Formula & Case & Functional & Remark & Ruthenium 3d5/2 core-electron binding energy shift (ΔCEBE) from the same level in the substrate [eV] & Ru 3d5/2 initial-state shift vs. the substrate line [eV] & Ru 3d5/2 final-state shift vs. the substrate line [eV] \\
\hline
bare RuAl(110) surface & surface Ru atom (bonded to 6 Al and 4 Ru, and to C and Al of the adsorbate; 0.2 Å above the adsorbate-free surface's top heavy atom) beside intact adsorbed AlMe2Cl, areal coverage of 1.00 per square nanometer & r2SCAN ΔSCF on r2SCAN+rVV10 geometries & its lab check passed, but had no case like this; at best metastable, as a reacted form is lower & 0.26 & 0.28 & -0.02 \\